Calculated properties

Compound  Space group  Case  Method  Remark  Result
Li2AlGaTe2Se2  P1, triclinic  -  optB88-vdW  doubtful: it includes the strain energy of another functional's geometry  energy relative to the composition-weighted average of Li2AlGaTe4 and Li2AlGaSe4 in their Pc forms 12.14 meV/atom
(100)-oriented MgRuGa surface  Amm2, orthorhombic  slab thickness = 14.7 Å  HISS  -  computed energy band gap 0.00 eV
(100)-oriented PtNi8 surface  I4/mmm, tetragonal  slab thickness = 15.0 Å  HSE06  doubtful: it includes the strain energy of another functional's geometry  surface formation energy 1.34 J m-2
(100)-oriented Zr3Ta2C5 surface  C2/m, monoclinic  slab thickness = 9.3 Å  AM05  doubtful  WF 4.15 eV